DFT results

Crystal	Symmetry	System	Method	Remark	Result
Ti grown pseudomorphically on Pd(111)	-	2 ML thick	r2SCAN+rVV10	the slab's magnetism may be an artefact	vacuum level relative to the Fermi level 4.23 eV; shortest interfacial bond length to substrate Pd 2.65 Å; absolute Hirshfeld spin moment per atom of the top layer 1.23 μB; top-layer d-band center, ε_d − E_F 1.29 eV
the reaction SiH2Cl* → SiH2* + Cl* on W(110)	-	-	RPBE//rev-vdW-DF2	not checked against measurements	ΔE_rxn (species adsorbed separately) -0.55 eV
yttrium nickel borocarbide	I4/mmm	after r2SCAN structural relaxation	PBEsol + Boltzmann transport with a constant relaxation time	the same calculation in r2SCAN missed its lab check on Hall coefficients for a constant mean free path	295 K ordinary Hall coeff. (low field, B along a, − for electrons, + for holes) -1.43 ×10⁻¹⁰ m³/C; weak-field ordinary Hall constant at 295 K for a c-axis field (positive if hole-like) -2.25 ×10⁻¹⁰ m³/C; ordinary R_H at 295 K (low-field limit, directional average, negative if electron-like) -1.70 ×10⁻¹⁰ m³/C
niobium arsenide	I4₁md	unsupported Ø 0.61 nm nanowire with [110] axial orientation, made, 8 atoms/cell, cell formula Nb₄As₄, 300 K, I ∥ wire axis	PBEsol + non-self-consistent spin-orbit coupling on rescaled r2SCAN geometries	not checked against measurements; partly reconstructed from the ideal cut	G_ball 3.00 G₀; Sharvin conductance per unit cross section G_Sh/A 0.818 ×10¹⁵ S/m²; Sharvin conductance per unit area relative to the bulk value 15.6; electrical conductivity normalized to the bulk value for the same constant relaxation time 32.0
amorphous Ga-Zn-O with Ga:Zn = 1:2	-	Ga atom (bonded to 4 O at 1.84 to 1.86 Å), pristine structure from quench run 1	HSE06 on r2SCAN geometries	such values missed their lab check; a learned potential made the glass	nuclear quadrupole coupling constant C_Q of ⁷¹Ga 9.8 MHz
the reaction RuCp(CO)* → Ru(CO)* + (Cp)* on Ru(10-11)	-	-	RPBE//rev-vdW-DF2	DFT didn't follow the whole path	forward activation barrier from the adsorbed reactant 1.55 eV
diamond cubic Si	Fd-3m	O on Si's site, charge -1, C2v symmetry, atom: the defect's O, with 2 Si as neighbours	r2SCAN meta-GGA	-	Einstein wavenumber ν̃_E in the stiffest direction with the remaining atoms held fixed 795 1/cm; Einstein-oscillator wavenumber ν̃_E for one atom vibrating along its second-stiffest axis in an otherwise rigid lattice 290 1/cm; lowest vibrational wavenumber from the single-atom partial Hessian (all other atoms frozen) 200 1/cm
amorphous In-Ga-Zn oxide (In:Ga:Zn = 5:1:6)	-	Zn atom (neighbours O at 1.94, 1.97 and 2.07 Å; H at 1.67 Å; nearest metal Zn at 2.65 Å; 1.67 Å from the defect) at interstitial H (charge 0; as H on metal; nearest metals Zn at 1.7 Å, Zn at 1.7 Å, In at 3.0 Å, Ga at 3.3 Å and Zn at 3.7 Å)	LAK on r2SCAN geometries	a learned potential made the glass; the structure isn't a minimum in HSE06; this form is never the stable one in HSE06	integrated s spin density within the atom's PAW sphere 0.002 electrons; p-orbital spin population in the atom's PAW sphere 0.019 electrons; atomic d spin population ρ_d within the PAW radius 0.056 electrons
the gas-phase dissociative ionization e⁻ + SiH3(SH) → SiH2(SH)⁺ + H + 2 e⁻	-	-	B2GP-PLYP-D3(BJ)//ωB97X-D3(BJ)	not checked against measurements	thermochemical threshold E_th(0 K) 10.97 eV
amorphous HfO2 with 6.7 OH per nm²	-	reaction O-H* + HfI4 → O-HfI3* + HI at a full inhibitor layer of butanethiol (bound by BuSH + OH* → C4H9S* + H2O; 3.3 per nm²), less one molecule per cell,, 1.19 nm² cell	r2SCAN+rVV10	an unconfirmed saddle; one patch of a glass that a learned potential made	QTAIM charge of the reacting O atom at the transition state -1.25 e; QTAIM charge of the reacting H atom at the transition state 0.18 e; QTAIM charge of the reacting Hf atom at the transition state 2.21 e; QTAIM charge of the reacting I atom at the transition state -0.21 e
perovskite cell of 8 CaTiO₃ units with co-substitution of 4 Ca by Y and 4 Ti by Al	-	single SQS, zero stress, space group P1, pseudocubic axes with a ≤ b ≤ c	PBEsol on r2SCAN+rVV10 geometries	not checked against measurements	⟨Z*_aa⟩ of Ca 2.45 e; bb component of the Born effective charge tensor averaged over Ca sites 2.49 e; mean calcium Born dynamical charge along c 2.59 e; ⟨Z*_aa⟩ of Y 3.78 e; bb component of the Born effective charge tensor averaged over Y sites 3.96 e; mean yttrium Born dynamical charge along c 3.84 e
Ru₂YGe₂	I4/mmm	after r2SCAN structural relaxation	r2SCAN + Boltzmann transport with a constant relaxation time	this method missed its lab check on Hall coefficients for a constant mean free path	295 K ordinary Hall coeff. (low field, B along a, − for electrons, + for holes) 3.30 ×10⁻¹⁰ m³/C; weak-field ordinary Hall constant at 295 K for a c-axis field (positive if hole-like) 0.346 ×10⁻¹⁰ m³/C; ordinary R_H at 295 K (low-field limit, directional average, negative if electron-like) 2.31 ×10⁻¹⁰ m³/C
gallium phosphide	F4̄3m	substitutional Al on the Ga site at the (111) intrinsic stacking fault, charge q = 0, vs. the same site in the bulk crystal	PBEsol on rescaled r2SCAN geometries (VASP)	not checked against measurements	site energy at 0.4 Å from the fault center toward the cation face (hexagonal stacking) -0.010 eV; E_site (hexagonal stacking, 2.8 Å from the fault midplane toward the anion face) -0.002 eV
CaF2	Fm-3m	Si on F's site	DD-RSH-CAM	-	d_NN(Si–Ca) at q = -3 2.65 Å; off-centre displacement of the Si atom at charge -3 1.03 Å
breaking of the Si–C bond in Si(CH₂SiH₃)₂(OH)-CH₂SiH₃ (model cluster for SiC or SiCO) by aqueous HF	-	reactants plus 3 explicit H2O, etchant conc. 1 M, dissociative mechanism	ωB97M-V/SMD//B3LYP-D4	this method missed its lab check; no saddle was found, so a constrained structure stands in for it; in ωB97M-V/SMD it lies below a neighboring minimum, so is no barrier from that side	Gibbs free energy of TS2 (Si–C bond cleavage with H transfer) relative to the separated reactants at 25 °C 131.8 kJ mol⁻¹
amorphous indium gallium zinc oxide with an atomic ratio of In:Ga:Zn = 2:1:3	-	In atom (bonded to 5 O; 3.65 Å from the defect) at interstitial H (charge -1; as a hydroxyl; nearest metals Zn at 2.5 Å, Zn at 2.5 Å, Zn at 2.6 Å, In at 2.7 Å and In at 2.7 Å)	r2SCAN meta-GGA	such values missed their lab check, which had only other elements; a learned potential made the glass; metals trap two of the electrons, and in HSE06 such forms are almost never as stable as charge +1; includes a lasting rearrangement of the glass; the sign means little, as η is near 1	¹¹⁵In NMR quadrupolar coupling parameter C_Q -230 MHz; η_Q 0.98
one Ga atom on free-standing graphene with a six-atom hole (one ring)	-	where it lands	r2SCAN+rVV10	this method missed its lab check	magnitude of z relative to the sheet midplane 0.00 Å
freestanding Hf₀.₅Zr₀.₅O₂ membrane with (010) faces and 6 cation layers, derived from the polar oIII polymorph (Pca2_1)	-	polarization along c, alternating Hf and Zr planes, 1 O per 27 Å² cell on each surface replaced by 2 Cl each	HSE06 on r2SCAN+rVV10 geometries	not checked against measurements; the k-mesh can miss a band edge	VBM depth below the mean vacuum level of the two faces 8.39 eV; electron affinity E_vac − E_C (avg. of both sides) 3.97 eV; computed bandgap (counting any surface states) 4.43 eV
amorphous In-Ga-Zn oxide (In:Ga:Zn = 1:4:1)	-	O atom (bonded to 1 In, 1 Ga and 1 Zn at 1.80 to 2.20 Å), defect-free, quenched sample 2	LAK on r2SCAN geometries	such values missed their lab check; a learned potential made the glass	electric quadrupole coupling constant C_Q of the O-17 nucleus 4.93 MHz
IGZO	P2/m	Al(Ga)-V(Ga), Ga and Zn ordered in rows, charge -2, spin 1/2, about Cs symmetry, nucleus: O with 1 Al at 1.83 Å and 2 Zn at 2.08 Å, with the most spin	r2SCAN on HSE06 geometries	in a test radical the isotropic part was over 25% off the all-electron value	isotropic ¹⁷O hyperfine constant A_iso -90.7 MHz; anisotropic ¹⁷O hyperfine coupling constant b (A∥ = a + 2b) -102 MHz
cubic scandium oxide	Ia3̄	Liᵢ migration, path: the lowest for long-range travel, charge +1	r2SCAN meta-GGA	not checked against measurements	migration barrier 0.53 eV
amorphous In-Ga-Zn oxide (In:Ga:Zn = 1:3:2)	-	O atom (bonded to 3 In and 1 Ga; 3.89 Å from the defect) at an O vacancy holding one H (charge +1; as H on metal; the missing O was bonded to 1 In and 3 Ga; nearest metals Ga at 1.6 Å, Ga at 2.3 Å, In at 2.4 Å, Ga at 2.5 Å and Ga at 3.1 Å)	LAK on r2SCAN geometries	such values missed their lab check; a learned potential made the glass	electric quadrupole coupling constant C_Q of the O-17 nucleus -2.56 MHz
amorphous SiO₂ with 4.1×10¹⁴ OH/cm²	-	reaction O-[C3H9Si]* + RuCp2 → O-Ru(C5H5)* + [C3H9Si]C5H5 (RuCp2 = bis(cyclopentadienyl)ruthenium) at a full inhibitor layer of (dimethylamino)trimethylsilane (bound by SiMe3(NMe2) + H* → SiC3H9* + C2H7N; 2.8 per nm²), less one molecule per cell,, cell footprint 1.45 nm²	rev-vdW-DF2//r2SCAN+rVV10	not checked against measurements; one patch of a glass that a learned potential made; the slab has a lower form	ΔE, separated reactants → adsorbed products 2.18 eV; reaction energy including product desorption, relative to the separated reactants 3.16 eV
WCl6 adsorbed on bare NiAl(110)	-	coverage 1.08 per nm², intact	rev-vdW-DF2	the same calculation in r2SCAN+rVV10 missed its lab check; partly dissociated, with a bond stretched by over 18%; at best metastable, as a reacted form is lower in r2SCAN+rVV10	adsorption energy E_ads (negative = exothermic) -2.34 eV
bcc niobium	-	Pd(Nb) center	DFT (PBEsol)	this method missed its lab check	relaxation volume ΔV_rel -3.8 Å3
interfacial H in the Ru(0001)/N-TiN(111) coincidence interface (N-terminated TiN)	-	interfacial solute density of one atom per 1.01 nm², 16:13 surface cells in coincidence at 13.9°, TiN side strained by 0.3% and 0.3%	r2SCAN meta-GGA	not checked against measurements; an idealized interface, with no sites tried inside the TiN	energy change on moving the solute from an interstitial site in bulk Ru to the most stable segregation site 0.09 eV
gaseous VBr	-	name: vanadium monobromide	ωB97M-V//ωB97X-D3(BJ)	not checked against measurements; a ground state's spin is unsure	EA (adiabatic) 1.22 eV; VDE (anion) 1.27 eV
process BHFCl(g) + e⁻ → BHF(g) + Cl⁺(g) + 2e⁻	-	-	PBE0-D3(BJ)//ωB97X-D3(BJ)	not checked against measurements	thermochemical threshold E_th(0 K) 18.23 eV
V_O defect in the interface region of a-HfO₂ on a-InGaZnO₄	-	distance to interface 2 = 4.1 Å, in a-InGaZnO₄, neighbors 1 × Ga, 3 × In, E_F − E_VBM(a-InGaZnO₄) = 0, μ from the O₂ molecule	r2SCAN meta-GGA	one site in one model; not checked against measurements	defect formation energy E_f for q = +1 2.16 eV; defect formation energy E_f for q = 0 3.83 eV
the reaction SiClN(CH3)2* → SiN(CH3)2* + Cl* on Si-terminated TaSi2(10-12)	-	-	harmonic transition-state theory on RPBE//rev-vdW-DF2	-	log10 of the forward rate coefficient in s⁻¹ at 200 °C 7.8; log10 of the forward rate coefficient in s⁻¹ at 300 °C 8.8; log10 of the forward rate coefficient in s⁻¹ at 400 °C 9.5; log10 of the reverse rate coefficient in s⁻¹ per surface site at 300 °C, for unit coverages of the reacting species 4.9
Ba₂NaO	Cmme	at the r2SCAN equilibrium geometry, lattice constants ordered a < c < b	DFT (PBEsol)	without dispersion, so weakly bound layers or chains may lie too far apart	⟨v_F⟩ 4.27 ×10⁵ m/s
dissociative electron attachment to gas-phase AlCl(OH)₂ yielding Al(OH)₂⁻ + Cl	-	-	r2SCAN-D4//ωB97X-D3(BJ)	not checked against measurements	thermochemical threshold E_th(0 K) 3.78 eV